DFT results

We ran DFT-r2SCAN on tetragonal Ba2NiPdN (P4/mmm, #123) (remark: metallic, and in good metals electrons carry most of the heat) and found that its Pugh's ductility index (B/G) is 2.21, its longitudinal speed of sound is 3.98 km/s, its transverse elastic wave velocity v_t is 2.12 km/s, its average elastic wave velocity v_m is 2.36 km/s, its Debye temperature is 247 K and its minimum phonon thermal conductivity is 0.57 W m⁻¹ K⁻¹.